First-principles data

compound & symmetry & system & theory & result \\
\hline
LiBSiO4 & I-4 & - & HSE06@PBE & calculated lowest direct band-gap energy E_dir 8.784 eV \\
Mo & - & - & PBEsol & electronic DOS in a window of about ±0.4 eV centered on the Fermi energy 0.656 states/eV per atom \\
ordered In0.5Ga0.5S0.5Se0.5 & - & 2D slab, +2.4% in-plane uniaxial strain perpendicular to the shortest lattice vector & HSE06@PBE & calculated lowest direct band-gap energy E_dir 2.009 eV \\
ZrSnGe2O8 & Cmmm & - & HSE06 & calculated lowest direct band-gap energy E_dir 3.624 eV \\